Computed values

With EAM (force field), we obtain for ordered W0.25Mo0.75 in P2/m (biaxial ε_∥ = +1.5%, (001) plane) a volume of 16.0 Å³ per atom.